Computed values

Compound; Symmetry; System; Functional; Remark; Result
Ir8Rh; -; (100) film, about 8 Å thick ({110} on the underlying cubic axes), with Au for the outermost Ir; PBEsol; -; N(E) within ~0.2 eV of EF 1.272 states/eV per atom
NbZrN; P4/nmm, #129; -; TM; doubtful: it includes the strain energy of another functional's geometry; E_form -1.2 eV/atom